Simulation summary

According to PBEsol on HSE06 geometries, a molybdenum-for-hafnium substitution (MoHf) in baddeleyite-type hafnium dioxide (charge -1, spin 3/2, about C1 symmetry, nucleus: Hf with 7 O at 2.05 to 2.24 Å, 3.16 Å from the atom with the most spin) (remark: hardly checked against measurements for such a metal; the isotropic part lacks core polarization) has an isotropic hyperfine coupling constant of ¹⁷⁷Hf of 9.72 MHz and an axial part (A∥ − A<sub>iso</sub>)/2 of the ¹⁷⁷Hf hyperfine tensor of -0.18 MHz.
According to HSE06, an oxygen divacancy (VO–VO) in hafnon (hafnium orthosilicate) (charge -3, spin 1/2, about C1 symmetry, nucleus: Hf with 6 O at 2.19 to 2.68 Å and 1 Hf at 3.06 Å, with the most spin) (remark: hardly checked against measurements for such a metal; the orbital term is left out, and may be large; the isotropic part lacks core polarization) has an isotropic hyperfine coupling constant of ¹⁷⁷Hf of -39.3 MHz and an axial part (A∥ − A<sub>iso</sub>)/2 of the ¹⁷⁷Hf hyperfine tensor of -9.99 MHz.
At the HSE06 level, a nitrogen-for-oxygen substitution (NO) in ordered Hf<sub>0.5</sub>Zr<sub>0.5</sub>O<sub>2</sub> (space group Pc) (polar orthorhombic phase, Hf and Zr in alternate (001) planes, charge 0, spin 1/2, on the O site with 2 Hf and 1 Zr at a mean 2.11 Å, about C1 symmetry, nucleus: Hf with 1 N at 2.10 Å and 6 O at 2.11 to 2.24 Å, 2.1 Å from the atom with the most spin) (remark: this charge is never the stable one; the isotropic part lacks core polarization) shows an isotropic hyperfine coupling constant of ¹⁷⁷Hf of -26.2 MHz and an axial part (A∥ − A<sub>iso</sub>)/2 of the ¹⁷⁷Hf hyperfine tensor of 0.65 MHz.